Calculated properties

Formula; Symmetry; System; Functional; Remark; Result; observed
chalcopyrite AgGaS2; I-42d; (110) surface, 4.0 Å film; HSE06@PBE; -; calculated E_g^dir 3.799 eV; bulk AgGaS2 (I-42d): band gap 2.73 eV
Pt₂B; P6₃/mmc, no. 194; Ir_Pt defect, 25% Ir-doped; DFT-LDA; -; N(E) within ~0.4 eV of E_F 0.504 states/eV per atom; -
MgO; -; (001) film, about 8 Å thick; PBE+D3(BJ); -; calculated energy gap 3.84 eV; -
TaAs (tantalum arsenide); -; (100)-oriented film, about 9 Å thick, with phosphorus in place of the outermost arsenic; SCAN; -; workfunction 4.80 eV; -
cubic barium titanate; Pm3̄m, no. 221; -; DFT-LDA; -; Γ-point frequency of the computational cell's topmost phonon branch 759.4 cm⁻¹; -
LiCaCu₄; Cmmm, no. 65; +0.5% biaxial epitaxial strain on (100), i.e. {11-20} referred to the hexagonal parent cell; GGA-PBEsol; -; N(E) within ~0.4 eV of E_F 0.393 states/eV per atom; -
S (sulfur); Pm3̄m, no. 221; -; r²SCAN+D4; -; calculated energy gap 0.00 eV; S (Fddd): band gap 2.6 eV (300 K)
NiPdGe₂; Pmn2₁, no. 31; (010)-oriented surface, t_film = 11.3 Å; DFT-LDA; doubtful: it includes the strain energy of another functional's geometry; surface energy σ 1.85 J/m2; -
K₃AuSi₃Ge; Pmn2₁, no. 31; -; optB88-vdW; doubtful: it includes the strain energy of another functional's geometry; energy of mixing ΔE_mix (reference states: K₃AuGe₄ and K₃AuSi₄, both in space group Pmmn) 4.544 meV atom⁻¹; -
Ge₂Bi₂Te₅; Cm, no. 8; -; GGA-PBE; -; volume per atom 33.8 A^3/atom; -
In₄Ga₂P₃Sb₃; P3m1, no. 156; Ti_Ga defect (next to 4 P), 16.7% Ti-doped; DFT-LDA; doubtful: the moment doesn't fit the electron count, so bands are partly filled on this k-mesh; "total spin magnetic moment of the cell 1.21 μ_B; largest on-site spin moment 0.809 μ_B"; -
In₃Sn; Cm, no. 8; -; GGA-PBE; doubtful: it includes the strain energy of another functional's geometry; formation energy per atom 0.10 eV/atom; -
TiHf₂NbC₄; C2/m, no. 12; (010)-oriented surface, t_film = 7.9 Å; GGA-PBE; -; N(E) within ~0.2 eV of E_F 0.325 states/eV per atom; -
WTiSi₂; Imm2, no. 44; (100)-oriented surface, t_film = 9.3 Å; GGA-PBEsol; -; workfunction 3.99 eV; -
AlSb; R-3m; sheet, 2 layers; r²SCAN+D3(BJ); -; "average nearest-neighbor distance 2.793 Å; thickness t measured between outermost atomic centres 15.79 Å; average interlayer spacing 9.627 Å"; -
KTlTiF₆; P3m1, no. 156; -; GGA-PBEsol; doubtful; effective mass of electrons 7.69 m₀; -